MoO2Cl2 adsorbed on a full inhibitor layer of benzenethiol (bound by PhSH → C6H5S* + ½ H2; 2.8 per nm²), less one molecule per cell, on clean TiN(100) (1.78 nm² cell, gas at 10 Pa) was studied in transition-state theory on optB88-vdW//r2SCAN+rVV10 (remark: not checked against measurements; its electronic state is in doubt; with estimated vibrations), where its common logarithm of the fraction of sites occupied by the intact molecule at equilibrium at 400 °C, disregarding reactions equals 0.0.
Within transition-state theory on HSE06-D3(BJ)//r2SCAN+rVV10, W(CO)6 adsorbed on a full inhibitor layer of (dimethylamino)trimethylsilane (bound by SiMe3(NMe2) + H* → SiC3H9* + C2H7N; 2.8 per nm²), less one molecule per cell, on amorphous SiO2 surface bearing 4.1 OH groups per nm² (1.45 nm² cell, gas at 10 Pa) (remark: not checked against measurements; one patch of a glass that a learned potential made; the slab has a lower form; with estimated vibrations) is found to have a common logarithm of the fraction of sites occupied by the intact molecule at equilibrium at 250 °C, disregarding reactions of -6.7.
Within transition-state theory on optB88-vdW//r2SCAN+rVV10, tetrakis(dimethylamido)hafnium adsorbed on a full inhibitor layer of (dimethylamino)trimethylsilane (bound by SiMe3(NMe2) → SiC5H14N* + ½ H2; 2.0 per nm²) on Mo (110), bare (1.54 nm² cell, gas at 10 Pa) (remark: not checked against measurements; with estimated vibrations) is found to have a common logarithm of the fraction of sites occupied by the intact molecule at equilibrium at 250 °C, disregarding reactions of -8.6.
Dichlorobis(cyclopentadienyl)hafnium adsorbed on NH2/NH-terminated amorphous Si3N4 (4.3 NH2/nm², 4.3 NH/nm²) (1.16 nm² cell, gas at 10 Pa) was studied in transition-state theory on r2SCAN+rVV10 (remark: not checked against measurements; one patch of a glass that a learned potential made; the reference surface relaxed to a lower form; the slab has a lower form), where its common logarithm of the fraction of sites occupied by the intact molecule at equilibrium at 250 °C, disregarding reactions equals -5.5.
Within transition-state theory on optB88-vdW//r2SCAN+rVV10, bis(cyclopentadienyl)dimethylhafnium adsorbed on a full inhibitor layer of butanethiol (bound by BuSH → C4H9* + S* + ½ H2; 2.7 per nm²), less one molecule per cell, on W (110), bare (1.48 nm² cell, gas at 10 Pa) (remark: not checked against measurements; with estimated vibrations) is found to have a common logarithm of the fraction of sites occupied by the intact molecule at equilibrium at 250 °C, disregarding reactions of -2.0.
Within transition-state theory on HSE06-D3(BJ)//r2SCAN+rVV10, pyridine adsorbed on amorphous HfO2 with 6.7 OH per nm² (1.19 nm² cell, gas at 10 Pa) (remark: not checked against measurements; one patch of a glass that a learned potential made) is found to have a common logarithm of the fraction of sites occupied by the intact molecule at equilibrium at 250 °C, disregarding reactions of -0.1.
Within transition-state theory on rev-vdW-DF2//r2SCAN+rVV10, tetrakis(dimethylamido)hafnium adsorbed on a full inhibitor layer of pyridine (bound by pyridine → pyridine*; 2.5 per nm²), less one molecule per cell, on Ru (0001), bare (1.57 nm² cell, gas at 10 Pa) (remark: not checked against measurements; with estimated vibrations) is found to have a common logarithm of the fraction of sites occupied by the intact molecule at equilibrium at 250 °C, disregarding reactions of -6.5.
Within transition-state theory on rev-vdW-DF2//r2SCAN+rVV10, SiH4 adsorbed on amorphous Al2O3 surface bearing 7.2 OH groups per nm² (1.11 nm² cell, gas at 10 Pa) (remark: not checked against measurements; includes a surface proton's move; one patch of a glass that a learned potential made; the slab has a lower form) is found to have a common logarithm of the fraction of sites occupied by the intact molecule at equilibrium at 250 °C, disregarding reactions of -7.8.
Tetraisopropoxohafnium adsorbed on AlN(0001) with 3/4 ML NH2 and 1/4 ML NH3 on the top-layer Al atoms (1.00 nm² cell, gas at 10 Pa) was studied in transition-state theory on r2SCAN+rVV10 (remark: not checked against measurements; crowded by its periodic images; the polar slab has an unscreened field), where its common logarithm of the fraction of sites occupied by the intact molecule at equilibrium at 250 °C, disregarding reactions equals -4.2.
Bis(ethylcyclopentadienyl)ruthenium adsorbed on a full inhibitor layer of ethanol (bound by EtOH + OH* → C2H5O* + H2O; 4.5 per nm²), less one molecule per cell, on hydroxylated monoclinic ZrO2 (-111) surface with a bridging OH density of 4.5 nm⁻² (1.33 nm² cell, gas at 10 Pa) was studied in transition-state theory on ωB97M-V//r2SCAN+rVV10 (remark: not checked against measurements; with estimated vibrations), where its common logarithm of the fraction of sites occupied by the intact molecule at equilibrium at 250 °C, disregarding reactions equals -5.0.
RuO4 adsorbed on a full inhibitor layer of butanethiol (bound by BuSH → C4H9S* + ½ H2; 6.1 per nm²) on Cu (111), bare (1.48 nm² cell, gas at 10 Pa) was studied in transition-state theory on r2SCAN+rVV10 (remark: not checked against measurements; the adsorbed precursor is ionized, so this holds only at about one per cell; with estimated vibrations), where its common logarithm of the fraction of sites occupied by the intact molecule at equilibrium at 250 °C, disregarding reactions equals -3.6.